Computed values

orthorhombic Nb1 V1 (Cmmm), +2.4% biaxial strain in the (010) plane | PBE | lowest optical phonon at the zone centre (negative if imaginary): 153.9 cm⁻¹
LaY4N5 (R-3m), +2% biaxial strain in the (0001) plane, other dimensions held | PBE | lowest optical phonon at the zone centre (negative if imaginary): -34.63 cm⁻¹